Calculated properties

At the r2SCAN+D3(BJ) level, the neutral point defect Va_{Se} (site 4 of 4) in trigonal SnPt2S2Se4 [P3m1, no. 156] (supercell of 36 atoms) shows a mean radial displacement of the defect's first coordination shell (positive outward) of 0.029 Å and a largest displacement of a host atom of 0.077 Å.
At the GGA-PBEsol level, the neutral point defect Mg_{Sn} (site 2 of 2) in triclinic MgSnSb [P1, no. 1] (supercell of 24 atoms) shows a mean radial displacement of the defect's first coordination shell (positive outward) of -0.040 Å and a largest displacement of a host atom of 0.202 Å.
According to r2SCAN+D3(BJ), the neutral point defect Ga_{Al} in trigonal Ga3AlSe2S2 [P3m1, no. 156] (supercell of 32 atoms) has a mean radial displacement of the defect's first coordination shell (positive outward) of 0.017 Å and a largest displacement of a host atom of 0.096 Å.
At the r²SCAN level, a neutral Ge vacancy (site 3 of 6) in Ge3Si2 [Imm2] (30-atom cell) shows a mean radial displacement of the defect's first coordination shell (positive outward) of -0.207 Å and a largest displacement of a host atom of 0.292 Å.
According to r²SCAN, the neutral point defect Si_{Au} in cubic V6AuSi [Pm-3, no. 200] (supercell of 32 atoms) has a mean radial displacement of the defect's first coordination shell (positive outward) of -0.068 Å and a largest displacement of a host atom of 0.079 Å.
At the r²SCAN level, a neutral In vacancy (next to 2 As and 2 P) in In4GaP4As [I-4m2] (30-atom cell) shows a mean radial displacement of the defect's first coordination shell (positive outward) of -0.761 Å and a largest displacement of a host atom of 2.436 Å.
At the HSE level, the neutral point defect Va_{S} (site 5 of 6) in monoclinic Zn7S6Te [Cm, no. 8] (supercell of 42 atoms) shows a mean radial displacement of the defect's first coordination shell (positive outward) of -0.080 Å and a largest displacement of a host atom of 0.636 Å.
At the r²SCAN level, the neutral point defect Va_{Cu} in tetragonal Cu4Hf3Sn4 [I-42m, no. 121] (supercell of 33 atoms) shows a mean radial displacement of the defect's first coordination shell (positive outward) of -0.071 Å and a largest displacement of a host atom of 0.179 Å.
According to r²SCAN, the neutral point defect Va_{Hg} in rhombohedral HgPbO3 [R-3, no. 148] (supercell of 40 atoms) has a mean radial displacement of the defect's first coordination shell (positive outward) of 0.129 Å and a largest displacement of a host atom of 0.217 Å.
At the r²SCAN level, a neutral Ga vacancy in In2GaP3 [Pmn21] (24-atom cell) shows a mean radial displacement of the defect's first coordination shell (positive outward) of -0.631 Å and a largest displacement of a host atom of 2.293 Å.
According to r²SCAN, the neutral point defect Va_{Ir} (site 1 of 3) in tetragonal Y2MnIr4Si3 [P-4m2, no. 115] (supercell of 30 atoms) (remark: not the ground state) has a mean radial displacement of the defect's first coordination shell (positive outward) of -0.082 Å and a largest displacement of a host atom of 0.098 Å.
At the GGA-PBEsol level, the neutral point defect Va_{Li} (site 1 of 2) in tetragonal Li3UO4 [I4/mmm, no. 139] (supercell of 40 atoms) shows a mean radial displacement of the defect's first coordination shell (positive outward) of 0.127 Å and a largest displacement of a host atom of 0.165 Å.
At the HSE level, the neutral point defect Va_{Cl} (site 2 of 2) in rhombohedral KLaIn2Cl6 [R3, no. 146] (supercell of 30 atoms) shows a mean radial displacement of the defect's first coordination shell (positive outward) of -0.400 Å and a largest displacement of a host atom of 1.091 Å.
At the r²SCAN level, a neutral Cu vacancy in BaCaCuAl [R3m] (28-atom cell) shows a mean radial displacement of the defect's first coordination shell (positive outward) of 0.172 Å and a largest displacement of a host atom of 0.177 Å.
At the r²SCAN level, the neutral point defect Va_{Ta} in tetragonal Ta2NbMo3 [P4/mmm, no. 123] (supercell of 24 atoms) shows a mean radial displacement of the defect's first coordination shell (positive outward) of -0.029 Å and a largest displacement of a host atom of 0.033 Å.
According to r²SCAN, the neutral point defect Va_{Zn} (9-fold site) in hexagonal BaMg6Zn4 [P-6m2, no. 187] (supercell of 33 atoms) has a mean radial displacement of the defect's first coordination shell (positive outward) of -0.015 Å and a largest displacement of a host atom of 0.192 Å.
At the r²SCAN level, a neutral Cu vacancy (site 2 of 2) in NbCu2 [P63/mmc] (36-atom cell) shows a mean radial displacement of the defect's first coordination shell (positive outward) of -0.076 Å and a largest displacement of a host atom of 0.080 Å.
According to r²SCAN, the neutral point defect Va_{Mg} in tetragonal MgScIr4Ga2 [P4/mmm, no. 123] (supercell of 32 atoms) has a mean radial displacement of the defect's first coordination shell (positive outward) of -0.053 Å and a largest displacement of a host atom of 0.053 Å.
According to r²SCAN, the neutral point defect Va_{Ir} in orthorhombic LaIrAuAl5 [Imm2, no. 44] (supercell of 32 atoms) has a mean radial displacement of the defect's first coordination shell (positive outward) of -0.018 Å and a largest displacement of a host atom of 0.351 Å.
According to r²SCAN, the neutral point defect Va_{O} in trigonal RaCoO6At [P312, no. 149] (supercell of 27 atoms) has a mean radial displacement of the defect's first coordination shell (positive outward) of 0.035 Å and a largest displacement of a host atom of 0.268 Å.
According to r²SCAN, a neutral Ti-on-Si antisite in TiRh2Si [I4/mmm] (32-atom cell) has a mean radial displacement of the defect's first coordination shell (positive outward) of 0.038 Å and a largest displacement of a host atom of 0.063 Å.
At the r²SCAN level, the neutral point defect Va_{Ni} (site 2 of 4) in rhombohedral ScNi8Au3 [R3m, no. 160] (supercell of 36 atoms) shows a mean radial displacement of the defect's first coordination shell (positive outward) of -0.047 Å and a largest displacement of a host atom of 0.062 Å.
At the r²SCAN level, the neutral point defect Va_{Au} (site 3 of 3) in tetragonal Ca2MgAu4Ga3 [P-4m2, no. 115] (supercell of 30 atoms) shows a mean radial displacement of the defect's first coordination shell (positive outward) of -0.134 Å and a largest displacement of a host atom of 0.338 Å.
According to r²SCAN, the neutral point defect Va_{Pt} in monoclinic PtPdSi2 [P21/m, no. 11] (supercell of 32 atoms) has a mean radial displacement of the defect's first coordination shell (positive outward) of -0.096 Å and a largest displacement of a host atom of 0.229 Å.